Calculated properties

We ran optB88-vdW//r2SCAN+rVV10 on the reaction [C4H10O3P]H* + Ru(EtCp)2 → [C4H10O3P]Ru(EtCp)* + EtCpH (Ru(EtCp)2 = bis(ethylcyclopentadienyl)ruthenium) at a full inhibitor layer of butylphosphonic acid (bound by BuPO3H2 + OH* → PC4H10O3* + H2O; 4.5 per nm²), less one molecule per cell, on hydroxylated monoclinic ZrO2(-111), with 4.5 bridging OH per nm² (1.33 nm² cell) (remark: not checked against measurements; from a constrained structure, not a true saddle; the reference layer relaxed to a lower form) and found that its apparent barrier (transition state vs. separated reactants) is 1.60 eV and its E$_{a}$ from the adsorbed state is 2.89 eV. We ran RPBE//rev-vdW-DF2 on the H-transfer step from adsorbed CH$_{3}$NH to the Cu(111) surface, CH$_{3}$NH* → CH$_{3}$N* + H* and found that its energy barrier for the surface reaction from the adsorbed initial state is 1.39 eV. We ran DFT-r2SCAN on Al on Ga's site next to interstitial O in InGaZnO4 in P2/m (Ga and Zn ordered in rows, charge 0, Cs symmetry, atom: the defect's Al, with 5 O as neighbours) and found that its largest wavenumber from the one-atom partial Hessian (rest of the lattice frozen) is 498 cm-1, its ν̃_E (intermediate-stiffness axis, all other atoms fixed) is 478 cm-1 and its lowest principal Einstein frequency of the atom with the rest of the lattice held fixed is 459 cm-1. We ran harmonic transition-state theory on RPBE//rev-vdW-DF2 on RuO$_{2}$(ads) → RuO(ads) + O(ads) on Ru(0001) at a C precoverage of 3.9 nm⁻² (1.02 nm² cell) (remark: the layer rearranges into a higher form than its reference, and a lower one may exist; the search may have missed a lower arrangement of the layer) and found that its log10(k$_{rev}$/s⁻¹) at 300 °C, per site at unit coverages is 9.0. When the reaction SiH2Cl2(g) → SiHCl2* + H* (dissociative adsorption) at two bonded surface atoms (bare Ge and bare Ge) on H-covered Si(110) surface, apart from the reacting sites (1.25 nm² cell) is calculated with HSE06-D3(BJ)//r2SCAN+rVV10 (remark: r2SCAN+rVV10 missed its lab check on barriers), the activation barrier from the adsorbed state is 0.69 eV, the apparent activation energy (TS relative to the separated reactants) is 0.14 eV, the ΔE‡_rev is 2.15 eV and the overall activation energy, largest rise from any state to a later one is 0.69 eV. When $\mathrm{In_{Si}}$ in silicon-I (charge 0, spin 1/2, about Cs symmetry, nucleus: In with 4 Si at 2.52 to 2.60 Å, part of the defect, 2.6 Å from the atom with the most spin) is calculated with DD-PBE0 on HSE06 geometries (remark: the cell is far too small for this state; the isotropic part lacks core polarization), the ¹¹⁵In isotropic hyperfine constant is -62.0 MHz and the axial hyperfine parameter b for indium-115 (with A∥ = a + 2b) is 38.1 MHz. When the reaction N-H* + Zr(NEtMe)4 → N-Zr(NEtMe)3* + HNEtMe (first ligand exchange) on β-Si$_{3}$N$_{4}$(0001) terminated with 6.0 NH$_{2}$ and 6.0 NH groups per nm² (1.50 nm² cell) is calculated with ωB97M-V//r2SCAN+rVV10 (remark: not checked against measurements; includes a rearrangement after desorption), the desorption energy of the gaseous product is 0.01 eV. When AlBr$_{3}$ adsorbed on the Mo(111) surface is calculated with detailed balance with unit sticking on r2SCAN+rVV10//rev-vdW-DF2 (remark: the same calculation in rev-vdW-DF2 missed its lab check on binding energies; some starts fell apart, so it may be short-lived), the log10 of the desorption rate constant in s⁻¹ at 200 °C is -31.6, the log10 of the desorption rate constant in s⁻¹ at 300 °C is -23.2 and the log10 of the desorption rate constant in s⁻¹ at 400 °C is -17.3. When gaseous MoO(NH2)2 (name: diamidooxomolybdenum) is calculated with CCSD(T)//ωB97X-D3(BJ) (remark: not checked against measurements), the vertical detachment energy (VDE) of the anion is 1.13 eV. We ran LAK on r2SCAN geometries on an O atom (bonded to 3 In; 3.83 Å from the defect) at interstitial H (charge -1; as H on metal; nearest metals In at 1.9 Å, In at 2.0 Å, Ga at 2.6 Å, Ga at 3.1 Å and In at 3.1 Å) in amorphous mixed oxide of indium, gallium and zinc in the atomic proportions 2:2:1 (remark: such values missed their lab check; a learned potential made the glass; usually not the lowest form at this charge) and found that its C_Q (e²qQ/h) of ¹⁷O is 3.22 MHz. We ran r2SCAN on r2SCAN+rVV10 geometries on the reaction Si-O + H2 → Si-H + H-O of one molecule with one Si-O bond in low-k organosilicate glass (SiCOH) with a 2:3 CH3:Si ratio (Si$_{27}$C$_{18}$O$_{45}$H$_{54}$ supercell) (mean over 3 typical bonds) (remark: barely checked against measurements; the glass is a bond-switching model; probably about 0.2 eV too low, to judge by coupled cluster on molecules) and found that its saddle-point energy (isolated molecule + pristine glass taken as zero) is 2.81 eV and its E$_{act}$ with respect to the molecule's most favorable state next to the bond is 2.81 eV. We ran RPBE//r2SCAN+rVV10 on the etch reaction AlF3(s) + HNMe2(g) → AlF2(NMe2)(g) + HF(g) of AlF$_{3}$ (bulk) in R-3c (remark: only r2SCAN+rVV10 has a lab check's verdict) and found that its ΔE$_{rxn}$ per atom removed (overall reaction) is 2.73 eV. When the aqueous equilibrium [MoO2(O2)(OH)]⁻ ⇌ [MoO3(O2)]²⁻ + H⁺ (ligand, in any protonation state: peroxide) is calculated with ωB97M-V/C-PCM//B3LYP-D4 with no outer waters and a literature proton hydration energy (remark: the same calculation in ωB97M-V/SMD missed its lab check), the −log₁₀ K$_{a}$ (T = 25 °C) is 15.0. When O-vacancy defect near the interface of an amorphous Al$_{2}$O$_{3}$ film on amorphous In$_{3}$GaZn$_{2}$O$_{8}$ (1.4 Å into the amorphous Al2O3 from interface 2, total charge +2, reaction: H in the O vacancy + H on a nearby anion → the vacancy + H2) is calculated with HSE06 + transition-state theory with a kT/h prefactor (remark: one path at one site in one model; the products have a lower arrangement; not checked against measurements), the log10 of the backward rate constant in s⁻¹, including ZPE correction, at 125 °C is 6.6 and the log10 of the backward rate constant in s⁻¹, including ZPE correction, at 400 °C is 9.4. We ran PBE0-D3(BJ) on gaseous SiH3OCH(CH2N(CH3)2)(CH3) and found that its shortest C–H bond is 1.090 Å, its maximum C-H bond length is 1.10 Å, its shortest carbon-carbon distance is 1.510 Å, its longest carbon-carbon bond length is 1.52 Å, its C-O bond length is 1.41 Å and its C-N bond length is 1.45 Å. When BaIr$_{2}$Si$_{2}$ in No. 14 (r2SCAN structure, axes b < c < a) is calculated with LAK + Boltzmann transport with a constant relaxation time (remark: the same calculation in r2SCAN missed its lab check on Hall coefficients for a constant mean free path; so anisotropic that a polycrystal's value can lie far from the mean), the ordinary Hall coefficient R$_{0}$ in the weak-field limit at 295 K, averaged over directions (negative for electron-like carriers) is 2.23 ×10⁻¹⁰ m³/C.